Task: estimate the r2SCAN+rVV10 result for Zr(OiPr)4 adsorbed on α-cristobalite SiO2(101) with 4.9 single silanols per nm² (molecular adsorption, coverage 0.61 nm⁻²) (remark: at best metastable, as a reacted form is lower in r2SCAN+rVV10).
Answer: E_def(surface) 0.24 eV, adsorbate preparation energy 0.43 eV, interaction energy of the deformed adsorbate and surface -2.33 eV and dispersion component of the adsorption energy from the nonlocal correlation functional -0.76 eV

Task: estimate the r2SCAN+rVV10 result for aniline adsorbed on amorphous HfO2 with 6.7 F per nm² (molecular adsorption, coverage 0.84 nm⁻²) (remark: one small patch, and a learned potential made the glass; the surface is metastable, as it has a lower form).
Answer: E_def(surface) 0.44 eV, adsorbate preparation energy 0.07 eV, interaction energy of the deformed adsorbate and surface -2.14 eV and dispersion component of the adsorption energy from the nonlocal correlation functional -0.55 eV

Q: What does r2SCAN+rVV10 give for trimethylaluminum (TMA) on Cl-terminated Si(111) (one Cl per top-layer Si atom) (molecular adsorption, coverage 0.87 nm⁻²) (remark: at best metastable, as a reacted form is lower in r2SCAN+rVV10)?
A: The E_def(surface) is 0.00 eV, the adsorbate preparation energy is 0.01 eV, the interaction energy of the deformed adsorbate and surface is -0.39 eV and the dispersion component of the adsorption energy from the nonlocal correlation functional is -0.24 eV.

Task: estimate the r2SCAN+rVV10 result for TaCl5 adsorbed on hydroxylated α-Al2O3(0001), with 15.3 bridging OH per nm² (coverage 0.73 per nm², intact) (remark: a bond of the surface opens).
Answer: E_def(surface) 2.06 eV, adsorbate preparation energy 1.26 eV, interaction energy of the deformed adsorbate and surface -4.73 eV, dispersion component of the adsorption energy from the nonlocal correlation functional -0.50 eV, ΔZPVE upon adsorption 0.02 eV and highest harmonic wavenumber of the adsorbate 468 cm⁻¹